Computed values

formula  symmetry  method  result
Na₂Sc(CO₃)(PO₄)  P2₁/m  an optimally tuned hybrid  calculated band gap 9.1 eV
enargite-type Cu₃PS₄  -  HSE06 hybrid DFT  calculated least direct gap 2.38 eV
LaPtI  P3̄m1  HSE06 hybrid DFT  calculated least direct gap 1.53 eV
ZnGeTeO₆  P312  an optimally tuned hybrid (PBE-based, with a spin-orbit correction)  calculated excess of the least direct gap over the band gap, by the optimally tuned hybrid 0.14 eV